| formula | case | functional | remark | result |
|---|---|---|---|---|
| a free-standing (001) film of 6 cation layers cut from brookite (Pbca) TiO2 | indexed on a 9.2 × 5.4 × 5.1 Å cell, with 1 × (O replaced by 2 Cl) on each face per 50 Å² cell | r²SCAN+rVV10 | not checked against measurements | ECN of cation layer 1 from each surface, averaged over the two sides 4.5; ECN of cation layer 2 from each surface, averaged over the two sides 5.6; ECN of cation layer 3 from each surface, averaged over the two sides 5.8 |
| wurtzite AlN | O–Ca defect pair (O_N–Ca_Al), charge +1, spin 1/2, about C1 symmetry, nucleus: Al with 4 N at 1.86 to 1.94 Å, 1.94 Å from the atom with the most spin | DD-PBE0 on HSE06 geometries | the isotropic part lacks core polarization | isotropic hyperfine parameter a for ²⁷Al -21.7 MHz; ²⁷Al anisotropic hyperfine constant b (A∥ = a + 2b) 1.04 MHz |